Computed values

compound & system & functional & remark & result \\
\hline
elemental silicon & carbon–iron complex (C$_\text{Si}$–Fe$_\text{i}$), net spin 3 μB at charge +1 and 2 μB at charge 0, in a metastable form at charge +1 & r²SCAN & the pair isn't bound at some charges; this method missed its lab check & donor level (1+/0) above E$_{v}$ 0.16 eV; donor level (1+/0) below E$_{c}$ 0.61 eV \\
α-SiO$_{2}$ (cristobalite) (101) functionalized with 4.9 NH$_{2}$ groups per nm² & etch step (*O)Si(OH)3 + H2O(g) → *OH + Si(OH)4(g) (H2O breaking the last Si-O back bond; once the site has reacted with 2 H2O), 1.63 nm² cell & HSE06-D3(BJ)//r²SCAN+rVV10 & the surface is metastable, as it has a lower form & computed thin-slab bandgap (before the etch step, surface states included) 6.09 eV; slab HOMO energy vs. vacuum before the reaction step -6.80 eV; vacuum-referenced lowest unoccupied eigenvalue of the slab prior to the step -0.72 eV; computed transition-state bandgap of the thin slab with surface states 6.23 eV; computed post-step slab gap (thin slab, incl. surface states, free of gaseous products) 5.89 eV; top of the slab's occupied states relative to vacuum at the end of the step, with any evolved gas removed -6.59 eV \\
Ga$_{2}$O$_{3}$ with an amorphous structure & Ga atom (with a share of the trapped electrons; neighbours O at 1.89, 1.96, 1.97 and 2.17 Å; nearest metal Ga at 2.78 Å; 1.66 Å from the defect) at an O vacancy (charge 0; the missing O was bonded to 3 Ga; nearest metals Ga at 1.4 Å, Ga at 1.7 Å, Ga at 2.5 Å, Ga at 3.3 Å and Ga at 3.4 Å) & HSE06 ΔSCF on r²SCAN geometries & not checked against measurements; a learned potential made the glass & gallium 2p core-level binding energy minus its mean value in the film without defects -0.08 eV \\
amorphous-phase Zn$_{2}$SiO$_{4}$ & reaction Zn-O + H2 → Zn-H + H-O of one molecule with one Zn-O bond, at one 3.4 Å bond picked for a low transition state, with the attacked Zn bonded to 3 O, and the leaving O to 1 Si and 1 Zn at angles of 107° and 120° to the bond & transition-state theory on r²SCAN+rVV10 & not checked against measurements; a learned potential made the glass; other bonds change too; the search is unsure in glasses with a metal; reducing the cations instead may be far more favourable; the attacked bond doesn't fully break; counted from a lower form of the glass; no tunnelling or back reaction & log10 of the reaction rate per bond in s⁻¹ at 400 °C, in equilibrium with the gas at 1 bar 6.1; log10 of the reaction rate per bond in s⁻¹ at 900 °C, in equilibrium with the gas at 1 bar 6.3 \\